{"formula": "Rh2AgGa2", "sg": "P4/mbm, no. 127", "xc": "r2SCAN meta-GGA", "ωp [eV]": 4.64, "r.m.s. Fermi speed [×10⁵ m/s]": 6.06, "interconnect figure of merit ρλ [×10⁻¹⁶ Ω m²]": 15.3, "minimum plasma energy ħω_p [eV]": 4.51, "max. plasma freq. [eV]": 4.71, "ρλ product along the best axis [×10⁻¹⁶ Ω m²]": 14.8}